crystal; symmetry; system; functional; result
Bi₅SbSeTe₈; -; two-dimensional (2D) nanosheet, ε_biax = -1% in plane; HSE06@PBE; calculated band gap 1.26 eV
Ti3CuAl2; P2/m; +6.75% shear strain between [001] and [010]; PET-OMat-S (machine-learned potential); "energy relative to the unstrained cell 12.10 meV/atom; shear stress 3.746 GPa"